Simulation summary

| compound | symmetry | theory | remark | n∞ (orientational average) | observed |
|---|---|---|---|---|---|
| Zn2CdMgO4 | No. 6 | GGA-PBEsol | doubtful | 2.268 | - |
| zinc metasilicate | No. 72 | r²SCAN | - | 1.602 | ZnSiO3 (amorphous): refractive index 1.65 (at 589 nm) |